Calculated properties

Crystal & Symmetry & Theory & Remark & Relative energy E$_{rel}$ (reference: I222 ordering) [meV per atom] \\
\hline
RbKMgSnTe$_4$ & P4$_2$22, #93 & PBE0 & doubtful: it includes the strain energy of another functional's geometry & 82.83 \\
BaAlInPo$_4$ & P4$_2$22, #93 & HSE06 & doubtful: it includes the strain energy of another functional's geometry & 2.831 \\